Simulation summary

| formula | case | theory | remark | mean optical permittivity |
|---|---|---|---|---|
| monoclinic P21/c phase of Hf0.5Zr0.5O2 with 12.5% substitutional V on the cation sublattice, compensated by vacancies on 3.12% of the same sublattice | stress-free, Zr14Hf13V4O64 SQS supercell, one configuration | r²SCAN | not checked against measurements | 4.94 |
| HfO2 in the tetragonal P42/nmc structure with Al replacing 6.25% of the cations, charge-balanced by vacancies on 1.56% of the O sites | 0% biaxial strain relative to the polar phase's (001) plane, lowest-energy orientation for this phase, one Hf30Al2O63 SQS cell | r²SCAN+rVV10 | not checked against measurements; the tetragonal cell is distorted, and is tetragonal only on average | 4.61 |
| Hf0.5Zr0.5O2 (polar orthorhombic, No. 29) doped with La on 3.12% of cation sites and F on 1.56% of anion sites | stress-free, Zr16Hf15LaO63F SQS supercell, one configuration | HSE06 | not checked against measurements | 4.52 |
| tetragonal (P42/nmc) HfO2 with Zr on 25% of the cation sites | stress-free, one quasi-random Hf24Zr8O64 cell | LDA | not checked against measurements | 5.32 |
| ZrO2 in the tetragonal P42/nmc structure with Mg replacing 3.12% of the cations, charge-balanced by vacancies on 1.56% of the O sites | -1% biaxial strain relative to the polar phase's (001) plane, lowest-energy orientation for this phase, one Zr31MgO63 SQS cell | PBEsol | not checked against measurements | 5.49 |
| gadolinium-doped HfO2, monoclinic P21/c polymorph, 12.5% cation-site substitution, 3.12% of O sites vacant as compensation | stress-free, Hf28Gd4O62 SQS supercell, one configuration | r²SCAN | not checked against measurements | 4.45 |
| tetragonal (P42/nmc) Hf0.5Zr0.5O2 with Ge on 3.12% of the cation sites and uncompensated vacancies on 1.56% of the O sites | stress-free, one quasi-random Zr16Hf15GeO63 cell | LDA | not checked against measurements | 5.48 |
| ZrO2:Ga,Ta (12.5 and 12.5 cat%, respectively) in the monoclinic P21/c phase | stress-free, Zr24Ga4Ta4O64 SQS supercell, one configuration | LDA | not checked against measurements | 5.35 |